Computed values

Re substituting for Mo in free-standing monolayer 2H-MoSe<sub>2</sub> was studied in HSE06 (remark: such sites, shapes and spins missed their lab check), where its net spin magnetic moment (q = +1) equals 0.0 Bohr magnetons, its nearest-neighbor distance of the Re atom (to Se) in the +1 charge state equals 2.49 angstrom, its Bader (QTAIM) charge of the Re atom, q = +1 equals 0.67 e, its net spin magnetic moment (q = 0) equals 1 Bohr magnetons, its nearest-neighbor distance of the Re atom (to Se) in the 0 charge state equals 2.46 angstrom and its Bader (QTAIM) charge of the Re atom, q = 0 equals 0.71 e.
Within harmonic transition-state theory on optB88-vdW//rev-vdW-DF2, H loss from SiHN(C(CH<sub>3</sub>)(NCH(CH<sub>3</sub>)<sub>2</sub>))(CH(CH<sub>3</sub>)<sub>2</sub>)* on Cu(111) to give SiN(C(CH<sub>3</sub>)(NCH(CH<sub>3</sub>)<sub>2</sub>))(CH(CH<sub>3</sub>)<sub>2</sub>)* and H* (remark: the same calculation in rev-vdW-DF2 missed its lab check on barriers) is found to have a 200 °C forward rate constant, log10(k/s⁻¹) of 10.1, a 300 °C forward rate constant, log10(k/s⁻¹) of 10.7, a 400 °C forward rate constant, log10(k/s⁻¹) of 11.1 and a log10 of the reverse rate constant in s⁻¹ at 300 °C, per site at unit coverages of 9.3.
Within HSE06 on r2SCAN geometries, an O atom (bonded to 1 In, 1 Ga and 2 Zn; 2.97 Å from the defect) at interstitial H (charge -1; as H on metal; nearest metals Zn at 1.7 Å, In at 1.9 Å, Zn at 2.8 Å, Zn at 2.9 Å and Zn at 3.2 Å) in a-In–Ga–Zn–O with cation ratio In:Ga:Zn = 1:3:6 (remark: such values missed their lab check; a learned potential made the glass; usually not the lowest form at this charge) is found to have a nuclear quadrupole coupling constant C_Q of ¹⁷O of -2.27 MHz.
Within HSE06+D3(BJ), the nitrogen vacancy near the interface between hexagonal BN and monolayer MoS<sub>2</sub> (1.8 Å into the h-BN from interface 1, total charge +2, reaction: H in the N vacancy → the vacancy + H on a nearby anion) (remark: one path at one site in one model; not checked against measurements) is found to have an E<sub>FS</sub> − E<sub>IS</sub> of 0.64 eV.
Within LAK on r2SCAN geometries, an In atom (bonded to 6 O; 3.74 Å from the defect) at interstitial H (charge -1; as H on metal; nearest metals Ga at 1.6 Å, Zn at 1.8 Å, Ga at 3.0 Å, Zn at 3.2 Å and Ga at 3.3 Å) in reduced-density amorphous InGaZnO<sub>4</sub> (ρ = 5.24 g cm⁻³) (remark: such values missed their lab check, which had only other elements; a learned potential made the glass; usually not the lowest form at this charge) is found to have a C_Q(¹¹⁵In) of 123 MHz.
Cr on Mo's site beside a vacancy of Te in free-standing monolayer 2H-MoTe2 was studied in r2SCAN+rVV10 (remark: such values missed their lab check), where its (+1/0) defect level above the top of the valence band equals 0.12 eV, its donor ionization energy (+1/0) equals 1.06 eV, its ε(+1/0) vs. vacuum equals -4.96 eV, its acceptor ionization energy (0/-1) equals 0.83 eV, its (0/-1) defect level below the bottom of the conduction band equals 0.34 eV and its ε(0/-1) vs. vacuum equals -4.24 eV.
Within HISS, a fluorine interstitial in monoclinic zirconia [P2<sub>1</sub>/c] (net magnetization 2 μB (q = +1), 1 μB (q = 0), metastable geometry for q = +1) (remark: the same atoms are lower as another defect; the carrier changes its orbital on the way; the host also self-traps holes; from an extrapolated curve; such barriers missed their lab check, and real ones can be far lower) is found to have a classical barrier for hole capture at charge state 0 (configuration-coordinate diagram) of 0.06 eV.
A Mo atom (in ClMoO2; bonded to 2 O and Cl, and to Si of the surface) of the adsorbed product of the step Si-H* + MoO2Cl2 → Si-MoO2Cl* + HCl on Si(110) with a full monolayer of H, one bound to each top Si atom (coverage = 0.80/nm2) was studied in HSE06 ΔSCF on r2SCAN+rVV10 geometries (remark: not checked against measurements; the product may have lower forms; less sure, as electrons probably drifted into a level that the hole pulls down; less sure for a transition metal in a compound), where its Mo 3d5/2 binding energy shift with respect to Mo bound to 2 O and 2 Cl atoms in gaseous MoO<sub>2</sub>Cl<sub>2</sub> equals -4.20 eV.
Within PBE0-D3(BJ), gaseous AsMe2(tBu) is found to have a d<sub>min</sub>(As-C), central atom to ligand of 1.963 angstrom, a largest As-C separation between central As and a ligand C of 2.005 angstrom, an intrinsic atomic orbital charge on the central As of 0.51 e and a q<sub>Bader</sub>(As), central atom of 0.86 e.
Within rev-vdW-DF2, CH<sub>3</sub>CH(CH<sub>3</sub>)O adsorbed on N/Ti-terminated TiN(100) (simulation cell of 1.07 nm² in the surface plane) is found to have a work function at a coverage of 0.9 per nm² of 3.30 eV, a layer-averaged Bader charge of the adsorbates at a surface density of 0.9 nm⁻² of -0.59 e, a work function at a coverage of 3.7 per nm² of 3.07 eV, a layer-averaged Bader charge of the adsorbates at a surface density of 3.7 nm⁻² of -0.56 e, a work function at a coverage of 4.7 per nm² of 3.19 eV and a layer-averaged Bader charge of the adsorbates at a surface density of 4.7 nm⁻² of -0.55 e.
the reaction GaH<sub>3</sub>(PH<sub>3</sub>)(g) + e⁻ → GaH<sub>2</sub>(PH<sub>3</sub>)⁺(g) + H⁻(g) + e⁻ was studied in r2SCAN-D4//ωB97X-D3(BJ) (remark: not checked against measurements), where its thermodynamic threshold (T = 0 K) equals 8.70 eV.
(100) cleavage of rhodium aluminide [Pm-3m] (cleavage between adjacent Al and Rh planes spaced 1.49 Å apart) was studied in r²SCAN (remark: r2SCAN probably overstates the clean faces' magnetism), where its maximum atomic moment m<sub>max</sub> at a rigid cleavage opening of 3.6 Å equals 0.20 Bohr magnetons and its maximum atomic moment m<sub>max</sub> in the large-separation limit of rigid cleavage equals 0.24 Bohr magnetons.
Within r2SCAN+rVV10//rev-vdW-DF2, the decomposition of surface-bound MoOF<sub>4</sub> to surface-bound MoOF<sub>3</sub> and fluorine adatom on Mo(110) (remark: this method puts whole depositions too far uphill) is found to have a reaction energy with each species adsorbed separately of -0.57 eV.
monoclinic (P21/c) ZrO2 with La on 12.5% of the cation sites and compensating vacancies on 3.12% of the O sites, with the dopants filling adjacent cation planes in turn, normal to the polar phase's b axis (stress-free, Zr28La4O62 cell) was studied in r2SCAN+rVV10 (remark: not checked against measurements), where its mean electronic dielectric constant equals 4.81.
A C atom (in C10H8Co; bonded to H, 2 C and Co; one of 8 alike) of reacted CoCp2 (split into C10H8Co (on Co) and 2 × H (on Co)) on adsorbate-free Co(0001) (coverage = 1.19/nm2) was studied in RPBE ΔSCF on r2SCAN+rVV10 geometries (remark: its lab check passed, but had no case like this; other products may be lower), where its C 1s binding energy (referenced to the Fermi level, calibrated to one measured line) equals 284.58 eV.
initially clean amorphous HfO<sub>2</sub> after adsorption of 10.0 HF/nm² (lateral cell area of 1.20 nm²) was studied in r2SCAN+rVV10 (remark: a rebuilt layer, which a real surface needn't reach; one patch of a glass that a learned potential made), where its mean Bader charge on the unmodified surface, lifted O bonded to 2 added H equals -1.31 e, its ⟨q<sub>Bader</sub>⟩ after modification, lifted surface O bonded to 2 added H equals -1.25 e, its average length of the intact O–Hf back bonds before surface modification (lifted surface O bonded to 2 added H) equals 2.259 angstrom and its final mean length of the O–Hf back bonds that survive modification, for surface O lifted and bonded to 2 added H equals 2.243 angstrom.
The complex formed by a hydrogen interstitial and a nitrogen-site vacancy in h-boron nitride [P6<sub>3</sub>/mmc] (at the measured lattice, charge -1, spin 1/2, about Cs symmetry, nucleus: N with 3 B at 1.44 to 1.45 Å, 3.28 Å from the atom with the most spin, mean of 2 alike) was studied in PBEsol on HSE06 geometries, where its ¹⁴N isotropic hyperfine coupling constant equals 1.94 MHz, its axial part b of the ¹⁴N hyperfine interaction (A∥ = a<sub>iso</sub> + 2b) equals 0.34 MHz, its ¹⁴N quadrupole coupling constant e²qQ/h equals 0.10 MHz and its Voronoi atomic spin population ρ equals 0.010 electrons.
Within PBE0-D3(BJ)//ωB97X-D3(BJ), the unimolecular gas-phase decomposition of Mg(SiH<sub>3</sub>)<sub>2</sub> to Mg(SiH<sub>3</sub>) + SiH<sub>3</sub> (remark: not checked against measurements) is found to have an energy required to break the bond at T = 0 K of 2.41 eV.
Within dielectric-dependent range-separated hybrid r2SCAN, free-standing 1T-HfS<sub>2</sub> ML with CH in place of one S atom is found to have a lowest-energy charge state for a mid-gap Fermi level of -1 e, a q<sub>max</sub> (stable charge states) of 1 e and a lowest thermodynamically stable charge state of -1 e.
Within scalar-relativistic PBE0, an isolated pair of neutral O and Ne atoms (lowest electronic state found, relative to the separate atoms) (remark: not checked against measurements) is found to have an interaction energy ΔE<sub>int</sub> at 0.07 Å of 10408.8 eV, an interaction energy ΔE<sub>int</sub> at 0.1 Å of 6186.3 eV, an interaction energy ΔE<sub>int</sub> at 0.125 Å of 4335.5 eV, an interaction energy ΔE<sub>int</sub> at 0.15 Å of 3187.1 eV, an interaction energy ΔE<sub>int</sub> at 0.2 Å of 1919.5 eV and an interaction energy ΔE<sub>int</sub> at 0.25 Å of 1261.6 eV.
Within scalar-relativistic LDA, the isolated neutral Ru–Cs diatomic system (head-on approach along the lowest potential curve found, at the stated c.m. energy) (remark: not checked against measurements) is found to have a minimum approach distance at an energy of 1000 eV of 0.716 angstrom and a minimum approach distance at an energy of 3000 eV of 0.517 angstrom.
Si-terminated IrSi(011) with one Ir atom 0.8 Å below the surface replaced by In (axis convention b < a < c, In relaxes away from the substitutional site) was studied in BEEF-vdW on rescaled rev-vdW-DF2 geometries (remark: the same calculation in rev-vdW-DF2 missed its lab check on pure metals; reference state: a whole plane shifted sideways, so it may depend on the slab's size), where its segregation energy relative to the equivalent site 3.5 Å below the surface (negative if this site is favored) equals -1.40 eV.
The reaction O-H* + Ru(tmm)(CO)3 → O-Ru(CO)3(tmm·H)* (Ru(tmm)(CO)3 = tricarbonyl(trimethylenemethane)ruthenium) at a full inhibitor layer of butylphosphonic acid (bound by BuPO3H2 + OH* → PC4H10O3* + H2O; 5.6 per nm²), less one molecule per cell, on Cu<sub>2</sub>O(100) with 5.6 bridging OH per 100 Å² (model for the native oxide on copper) (cell footprint 1.43 nm², gas pressure set to 10 Pa) was studied in transition-state theory on r2SCAN+rVV10 (remark: not checked against measurements; from a constrained structure, not a true saddle; the final products' energy is unknown; the reference layer relaxed to a lower form; with estimated vibrations), where its log10 of the net rate per site in s⁻¹ at 150 °C, for this reaction in the absence of competing ones equals -53.6, its log10 of the net rate per site in s⁻¹ at 250 °C, for this reaction in the absence of competing ones equals -43.5 and its log10 of the net rate per site in s⁻¹ at 350 °C, for this reaction in the absence of competing ones equals -36.6.
CH<sub>3</sub>C(O)CHC(CH<sub>2</sub>)O* → CH<sub>2</sub>C(O)CHC(CH<sub>2</sub>)O* + H* on the Ni/Si-terminated NiSi(010) surface (lattice parameters b < a < c) was studied in RPBE//rev-vdW-DF2 (remark: not checked against measurements), where its reaction energy with each species adsorbed separately equals 0.19 eV.